tripod kagome Mg2Gd3Sb3O14 was studied in DFT (r2SCAN), where its hole mass (in the ab plane) equals 3.0 m_e and its hole mass (along c) equals 0.89 m_e.
Within DFT (r2SCAN), ordered Hf0.5Zr1.5CSb (P3m1) is found to have a reflectance (450 nm) of 45 %, a reflectance (550 nm) of 50 %, a reflectance (633 nm) of 58 % and a reflectance (650 nm) of 58 %.